Computed values

Compound	Symmetry	System	Theory	Remark	Result
Hf2 Mo1 N5 Ti2	Imm2, #44	-	DFT (PBEsol)	-	density of states within about 0.2 eV of the Fermi level 0.497 states/eV per atom
Cd1 O2 Sn1	P4mm, #99	at 2 GPa	rev-vdW-DF2	doubtful: the average over energy may be far from the value at the Fermi level itself, and can even change the other way	density of states within about 0.4 eV of the Fermi level 0.307 states/eV per atom
C3 Hf2 N1 Zr2	R-3m, #166	-0.8% biaxial strain in the (10-10) plane	DFT (PBE)	-	lattice constant a 3.297 Å; lattice constant c 31.92 Å; density 9.831 g/cm³; mean distance to the nearest neighbour 2.296 Å; shortest distance from Hf to its first shell of neighbours 2.301 Å; longest distance from Hf to its first shell of neighbours 2.350 Å
S2 Sn1	-	sheet, +3% biaxial strain in its plane	TPSS	without LO-TO splitting	highest zone-center phonon frequency 336 cm-1